Calculated properties

Calculations on a neutral vacant Hg site (site 2 of 2) in Hg1 S3 Zn2 [R3] (24-atom cell, from the pure elements) with HSE06 (remark: doubtful: it includes the strain energy of another functional's geometry) yield a formation energy of 3.67 eV. With PET-OMat-S (machine-learned potential), we obtain for a neutral vacant Zn site in Mo1 Pd6 Zn1 [P4/mmm] (32-atom cell, from the pure elements) a formation energy of 2.27 eV.